[r²SCAN] LaSiP3 in P21/c, at 600 K: phonon thermal conductivity along the a axis = 2.4 W/(m K), LTC along the b-axis = 1.7 W/(m K), κ_lat (c axis) = 2.1 W/(m K)
[r²SCAN] rhombohedral ZnAl4As4Se in No. 160, at T = 600 K: lattice contribution to the thermal conductivity = 10 W/(m K), monoisotopic lattice thermal conductivity = 10 W/(m K), phonon thermal conductivity κ_ph in grains of size 100 nm = 6.1 W/(m K), thermal diffusivity of the lattice = 5.9 mm²/s, isochoric heat capacity per unit volume = 1.76 MJ/(m³ K), heat-capacity-weighted phonon–phonon linewidth in per cent of frequency = 1.3
[r2SCAN+rVV10] orthorhombic SrCaMgSbAs in No. 36, at T = 600 K: phonon thermal conductivity along the a axis = 1.4 W/(m K), LTC along the b-axis = 0.98 W/(m K), κ_lat (c axis) = 1.1 W/(m K)
[r²SCAN] tetragonal ScGeTaO6 in No. 102, at T = 300 K: phonon thermal conductivity along the a axis = 11 W/(m K), LTC along the b-axis = 11 W/(m K), κ_lat (c axis) = 9.3 W/(m K)
[r²SCAN] LaRh2O6 in P-31m, at 300 K: lattice contribution to the thermal conductivity = 5.9 W/(m K), monoisotopic lattice thermal conductivity = 5.9 W/(m K), phonon thermal conductivity κ_ph in grains of size 100 nm = 4.9 W/(m K), thermal diffusivity of the lattice = 2.4 mm²/s, isochoric heat capacity per unit volume = 2.42 MJ/(m³ K), heat-capacity-weighted phonon–phonon linewidth in per cent of frequency = 1.4
[r²SCAN] orthorhombic CaLuO(BO3) in No. 62, at T = 300 K: lattice contribution to the thermal conductivity = 2.9 W/(m K), monoisotopic lattice thermal conductivity = 3.0 W/(m K), phonon thermal conductivity κ_ph in grains of size 100 nm = 2.1 W/(m K), thermal diffusivity of the lattice = 1.2 mm²/s, isochoric heat capacity per unit volume = 2.35 MJ/(m³ K), heat-capacity-weighted phonon–phonon linewidth in per cent of frequency = 3.4
[r²SCAN] monoclinic RbNaTiO3 in No. 15, at T = 300 K: lattice contribution to the thermal conductivity = 4.4 W/(m K), monoisotopic lattice thermal conductivity = 4.4 W/(m K), phonon thermal conductivity κ_ph in grains of size 100 nm = 3.7 W/(m K), thermal diffusivity of the lattice = 2.0 mm²/s, isochoric heat capacity per unit volume = 2.24 MJ/(m³ K), heat-capacity-weighted phonon–phonon linewidth in per cent of frequency = 2.7
[r²SCAN] ZrTe in P-6m2, at 600 K (remark: metallic, and in good metals electrons carry most of the heat; the lattice part leaves out scattering by electrons, so may be too high): phonon thermal conductivity along the a axis = 9.2 W/(m K), LTC along the b-axis = 9.2 W/(m K), κ_lat (c axis) = 18 W/(m K)
[r²SCAN] PbCuAsO4 in P-1, at 600 K: phonon thermal conductivity along the a axis = 1.1 W/(m K), LTC along the b-axis = 0.86 W/(m K), κ_lat (c axis) = 1.0 W/(m K)
[r2SCAN+U] monoclinic Ca2V3O8 in No. 12, at T = 600 K: phonon thermal conductivity along the a axis = 2.9 W/(m K), LTC along the b-axis = 3.1 W/(m K), κ_lat (c axis) = 3.5 W/(m K)
[r²SCAN] monoclinic Ca2ScVO6 in No. 14, at T = 300 K: lattice contribution to the thermal conductivity = 3.2 W/(m K), monoisotopic lattice thermal conductivity = 3.2 W/(m K), phonon thermal conductivity κ_ph in grains of size 100 nm = 3.0 W/(m K), thermal diffusivity of the lattice = 1.1 mm²/s, isochoric heat capacity per unit volume = 2.86 MJ/(m³ K), heat-capacity-weighted phonon–phonon linewidth in per cent of frequency = 4.8
[r²SCAN] CdBe2Se3 in Fdd2, at 300 K: lattice contribution to the thermal conductivity = 6.6 W/(m K), monoisotopic lattice thermal conductivity = 6.8 W/(m K), phonon thermal conductivity κ_ph in grains of size 100 nm = 2.6 W/(m K), thermal diffusivity of the lattice = 3.8 mm²/s, isochoric heat capacity per unit volume = 1.75 MJ/(m³ K), heat-capacity-weighted phonon–phonon linewidth in per cent of frequency = 0.92